* geikielite (magnesium titanate): Boltzmann equation in r2SCAN share of the lattice thermal conductivity that is tunnelling between modes at 300 K by the Boltzmann equation in r2SCAN 5.00 %, ratio of the best direction's lattice thermal conductivity to the worst's at 300 K by the Boltzmann equation in r2SCAN 1.08, lattice thermal conductivity in its worst direction at 300 K by the Boltzmann equation in r2SCAN 11.35 W/(m K), mean width of the phonons, as a share of their frequency, at 300 K by the Boltzmann equation in r2SCAN 1.80 %, mean lattice thermal conductivity in r2SCAN at 300 K 12.0 W/(m K); vs experimental value: thermal conductivity = 6.7 W/(m K) (ceramic, 298 K, 1.7% porosity)
* monoclinic BiRuO<sub>4</sub> (bismuth ruthenium oxide) (space group #15): DFT (r2SCAN) density 8.35 g/cm³, energy above competing phases -24 meV/atom, cohesive energy 4.50 eV/atom
* triclinic Ba<sub>3</sub>Bi<sub>2</sub>V<sub>3</sub>O<sub>14</sub> (barium bismuth vanadium oxide) (space group #2): DFT (r2SCAN) formation energy -2.54 eV per atom
* orthorhombic Ba-Zn compound BaZn (space group #62): DFT (r2SCAN) plasma energy in r2SCAN 2.59 eV, resistivity at 300 K of a square wire 8 nm wide in r2SCAN 101.8 μΩ cm, phonon-limited resistivity at 77 K by Ziman's formula in r2SCAN 28.53 μΩ cm, Drude lifetime of the electrons at 300 K in r2SCAN 5.9 fs, rise of the phonon-limited resistivity with temperature at 300 K in r2SCAN 0.339 % per K, ratio of the highest to the lowest resistivity by direction in r2SCAN 2.18
* orthorhombic BaB<sub>4</sub>S<sub>7</sub> (space group #31): r2SCAN+rVV10 shear modulus 57 GPa, Young's modulus 135 GPa
* orthorhombic ScInSe<sub>3</sub> (scandium indium selenide) (space group #36): G0W0@r2SCAN electrons' onset of fast impact ionisation by G0W0 5.1 eV, computed band gap by G0W0, as the ionisation rates use it 1.71 eV, holes' onset of fast impact ionisation by G0W0 3.8 eV, lifetime of electrons 15 eV above the conduction bottom by G0W0 0.52 fs
* YInO3 (space group P63cm): DFT (r2SCAN) magnetic moment 0.00 μB per atom
* tetragonal LaMn<sub>2</sub>Ge<sub>2</sub> (lanthanum manganese germanide) (space group #139), (112) facet: DFT (r2SCAN) work function 3.97 eV